DFT results

- Dy5C2Br9 in No. 14: r2SCAN+rVV10 energy of formation -1.84 eV/atom
- Ag2PbCuBr6 in No. 1: r2SCAN+U+rVV10 energy of formation -0.57 eV/atom
- LaRh2AsP in No. 129: DFT (r2SCAN) energy of formation -1.18 eV/atom
- WMoTeSe3 in No. 156: r2SCAN+rVV10 energy of formation -0.53 eV/atom
- LaAu3Ga2 in No. 12: DFT (r2SCAN) energy of formation -0.64 eV/atom
- NaV2O4 in No. 26: r2SCAN+U energy of formation -2.44 eV/atom
- Tl5ScSe4 in No. 12: r2SCAN+rVV10 energy of formation -0.81 eV/atom
- UZr2F11 in No. 72: r2SCAN+U energy of formation -4.04 eV/atom
- Li4TiF7 in Imm2: r2SCAN+U energy of formation -3.33 eV/atom
- Ca2PdZn4Si3 in No. 115: DFT (r2SCAN) energy of formation -0.41 eV/atom
- Ba7BiSb2O2 in No. 139: r2SCAN+rVV10 energy of formation -1.78 eV/atom
- Ti2GaAl in No. 123: DFT (r2SCAN) energy of formation -0.49 eV/atom
- Ba2Ru2As2N in No. 12: DFT (r2SCAN) energy of formation -0.81 eV/atom
- Ba6Zn2In in Immm: DFT (r2SCAN) energy of formation -0.22 eV/atom
- AgMoF6 in P-1: r2SCAN+U energy of formation -2.31 eV/atom
- AgSnSbS4 in No. 74: DFT (r2SCAN) energy of formation -0.32 eV/atom
- Ca4IrGa3 in No. 25: DFT (r2SCAN) energy of formation -0.53 eV/atom
- C12H11HgI2N3O2 in P-1: r2SCAN+rVV10 energy of formation -0.15 eV/atom
- CsMgTiI6 in No. 5: r2SCAN+U+rVV10 energy of formation -1.18 eV/atom
- Sc6GeS4 in No. 63: DFT (r2SCAN) energy of formation -1.75 eV/atom
- La6PtSe3S2 in C2/m: r2SCAN+rVV10 energy of formation -2.15 eV/atom
- PuRh3C in No. 221: DFT (r2SCAN) energy of formation -0.33 eV/atom
- Ti3Ta3Pt2 in No. 155: DFT (r2SCAN) energy of formation -0.62 eV/atom
- VFe4Au in F-43m: DFT (r2SCAN) energy of formation -0.02 eV/atom
- Y2BeO4 in No. 62: DFT (r2SCAN) energy of formation -3.59 eV/atom
- Rb2Ni(CO3)2 in No. 166: r2SCAN+U energy of formation -1.70 eV/atom
- Cs4PuCl7 in No. 12: r2SCAN+rVV10 energy of formation -2.34 eV/atom
- Al2SnOCl6 in No. 14: r2SCAN+rVV10 energy of formation -1.91 eV/atom
- Ra2FePaO6 in No. 225: r2SCAN+U energy of formation -3.10 eV/atom
- NaMg4Pd5 in No. 123: DFT (r2SCAN) energy of formation -0.59 eV/atom
- FeAlGe in No. 131: DFT (r2SCAN) energy of formation -0.03 eV/atom
- TiIrP in No. 11: DFT (r2SCAN) energy of formation -1.11 eV/atom